Simulation summary

[HSE06] AuBa₂P (space group R-3m, rhombohedral): calculated smallest direct gap = 1.300 eV
[PBEsol] IrCo14Ni (space group P4/mmm), neutral Co vacancy (site 1 of 5), 32-atom cell: density of states within about 0.4 eV of the Fermi level = 1.238 states/eV per atom, spin polarisation near the Fermi level = -50.67 %, net spin moment of the cell = 46.25 μB, largest spin moment on one atom = 1.716 μB
[HSE06] (110)-oriented Pb₃Se₂Te surface (space group P2/m, monoclinic), 3.8 Å thick film: calculated smallest direct gap = 0.807 eV
[PBEsol] (110)-oriented GaMn₂Zn surface (space group Fm-3m, cubic), 6.2 Å thick film: net magnetic moment = 1.46 μB/atom
[HSE06+D3(BJ)] HfS₄Se₂Sn₂ (space group C2/m, monoclinic), nanosheet, 1 ML: calculated band gap = 1.29 eV
[HISS+SOC] Ba4Sr8Mg3In (space group I4mm): density of states within about 0.4 eV of the Fermi level = 0.893 states/eV per atom
[HISS] CaO₃Zr, (010) thin film, ca. 10 Å thick, in the ordered crystal's own setting, outermost Ca sites occupied by Mg: ionization energy = 6.69 eV
[HSE06] (11-20)-oriented hexagonal Si₂Ta surface, 7.9 Å thick film: density of states within about 0.2 eV of the Fermi level = 0.339 states/eV per atom
[r2SCAN+SOC] CuGa₄Ir₃Sr₂ (space group P-4m2, tetragonal), neutral hydrogen interstitial (Hᵢ), 30-atom supercell, elemental reference states (remark: doubtful: it includes the strain energy of another functional's geometry): formation energy = 0.04 eV
[rVV10] BaVO3 (space group R-3m) (remark: doubtful: the k-mesh, or the interpolation on it, may be too coarse): net magnetic moment = 0.06 μB/atom
[r²SCAN] CdHg3Zn2S6 (space group P3m1), Au substituting for Zn (site 2 of 2), 1 in 6: lattice constant a = 4.062 Å, lattice constant c = 19.98 Å, mean distance from the doped site to its 4 nearest neighbours = 2.616 Å, change in volume per atom = 0.772 %
[LDA] (100)-oriented Ag₄Zn₅ surface (space group I4/mmm, tetragonal), 16.5 Å thick film: density of states within about 0.2 eV of the Fermi level = 0.293 states/eV per atom
[PBEsol] pyrochlore Lu₂O₇Ti₂, gallium substituting for titanium (Ga_Ti), 1 out of 8 (remark: doubtful: the moment doesn't fit the electron count, so bands are partly filled on this k-mesh): net spin moment of the cell = 0.792 μB, largest spin moment on one atom = 0.053 μB
[TPSS] (010)-oriented GeS₂ surface (space group Fdd2, orthorhombic), 9.4 Å thick film (remark: doubtful: it includes the strain energy of another functional's geometry): surface energy = 0.24 J/m2
[GFN1-xTB (tight binding)] Nb2WMoSe8 (space group P-6m2), neutral F interstitial, 36-atom cell: density of states within about 0.4 eV of the Fermi level = 0.483 states/eV per atom
[PET-OMAD-S (machine-learned potential)] Nb₅Se₄ (space group I4/m, tetragonal), arsenic substituting for niobium (As_Nb) (12-fold site), 1 out of 15: substitution energy = 0.75 eV
[rSCAN] CdMgSe₃Zn (space group P3m1, trigonal) (remark: doubtful: it includes the strain energy of another functional's geometry): formation energy = -1.00 eV/atom
[PBEsol] MnCoSn4 (space group I422), (100) surface, 9.6 Å film: work function = 4.31 eV
[revM06] CKN (space group Pmmn, orthorhombic), oxygen substituting for nitrogen (O_N), 1 out of 8: calculated widest gap near the Fermi level = 4.863 eV, calculated gap between filled and empty levels = 3.567 eV, net spin moment of the cell = 1 μB, largest spin moment on one atom = 0.310 μB
[HSE06] AuCuSn₂ (space group P1, triclinic), gallium substituting for tin (Ga_Sn) (site 3 of 6), 1 out of 12: density of states within about 0.4 eV of the Fermi level = 0.307 states/eV per atom
[Stillinger-Weber (force field)] Hg3TeSe2 (space group Pm): volume = 29.9 Å³/atom
[PBEsol+SOC] Zr2VCN2 (space group P3m1), neutral C vacancy, 24-atom cell: density of states within about 0.4 eV of the Fermi level = 0.406 states/eV per atom, net spin moment of the cell = 0.315 μB, largest spin moment on one atom = 0.608 μB, largest orbital moment on one atom, in size = 0.012 μB
[MS-PBEl] (10-10)-oriented CoIrNb surface (space group P6₃/mmc, hexagonal), 10.9 Å thick film: calculated band gap = 0.00 eV
[r2SCAN+D3(BJ)] (010)-oriented AlIn₄N₅ surface (space group Cm, monoclinic), 3.4 Å thick film: surface energy = 1.50 J/m2
[r2SCAN+rVV10] GeHgTe (space group P3m1, trigonal), gallium substituting for mercury (Ga_Hg), doped with 11.1% gallium: lattice constant a = 4.143 Å, lattice constant c = 5.382 Å, change in volume per atom = -1.308 %
[PBEsol] HfN₅Zr₅ (space group P-1, triclinic), tin substituting for zirconium (Sn_Zr) (site 3 of 3), 1 out of 15: density of states within about 0.4 eV of the Fermi level = 0.383 states/eV per atom
[r²SCAN] MgLa2CBi (space group P4/mmm), neutral B interstitial, 40-atom cell, from the pure elements (remark: doubtful): formation energy = 2.25 eV
[PBEsol] CoGaRuV (space group P4mm, tetragonal): density of states within about 0.2 eV of the Fermi level = 0.864 states/eV per atom, mean Fermi velocity = 1.699 10⁵ m/s, spin polarisation near the Fermi level = 30.35 %, shear modulus (Hill average) = 81.50 GPa, Young's modulus (Hill average) = 216.9 GPa, elastic constant C11 = 293.3 GPa
[HSE06] (100)-oriented CuInTe₂ surface (space group Pmn2₁, orthorhombic), 8.8 Å thick film: calculated smallest direct gap = 1.318 eV; vs expt.: bulk CuInTe2 (chalcopyrite, I-42d): band gap = 0.95 eV (298 K)
[PBEsol] MgAl2S2Se2 (space group P1) (remark: doubtful): hole mass (harmonic mean over directions) = 1.386 m_e
[PBEsol+DMFT] BaBi₂Mn₂ (space group I4/mmm, tetragonal), selenium substituting for bismuth (Se_Bi), 1 out of 10 (remark: not the ground state): largest lasting moment of a d shell in the paramagnet = 3.944 μB, largest instantaneous moment of a d shell = 4.014 μB
[PBEsol] InScZr₄ (space group C2/m, monoclinic), hafnium substituting for scandium (Hf_Sc), 1 out of 6: substitution energy = 0.27 eV